{"formula": "CaPdGa₂Ge", "sg": "I4mm, no. 107", "xc": "r²SCAN", "remark": "without LO-TO splitting", "maximum zone-center phonon frequency (no LO-TO splitting) [cm-1]": 230}
{"formula": "MgRuIrGe", "sg": "F4̄3m, no. 216", "xc": "HSE06", "remark": "without LO-TO splitting", "maximum zone-center phonon frequency (no LO-TO splitting) [cm-1]": 356}
{"formula": "TiMnRhGe", "sg": "F4̄3m, no. 216", "case": "-1.6% biaxial strain in the (001) plane", "xc": "HSE06", "remark": "without LO-TO splitting", "maximum zone-center phonon frequency (no LO-TO splitting) [cm-1]": 301}
{"formula": "ordered Ba₀.₅Sr₀.₅Ag₂", "sg": "Immm, no. 71", "case": "on the lattice of BaSrCu4", "xc": "PBEsol", "remark": "without LO-TO splitting", "maximum zone-center phonon frequency (no LO-TO splitting) [cm-1]": 259}
{"formula": "ZnCd₄SSe₄", "sg": "Imm2, no. 44", "xc": "PET-MAD-S 1.6 (machine-learned potential)", "remark": "without LO-TO splitting", "maximum zone-center phonon frequency (no LO-TO splitting) [cm-1]": 271}
{"formula": "NbMo₂", "sg": "P4/nmm, no. 129", "xc": "PBEsol", "remark": "without LO-TO splitting", "maximum zone-center phonon frequency (no LO-TO splitting) [cm-1]": 260}
{"formula": "TiCo₂P₂", "sg": "P3̄m1, no. 164", "xc": "MACE-MPA-0 (machine-learned potential)", "remark": "without LO-TO splitting", "maximum zone-center phonon frequency (no LO-TO splitting) [cm-1]": 397}
{"formula": "Nb₂Fe", "sg": "I4/mcm, no. 140", "xc": "r²SCAN", "remark": "without LO-TO splitting", "maximum zone-center phonon frequency (no LO-TO splitting) [cm-1]": 308}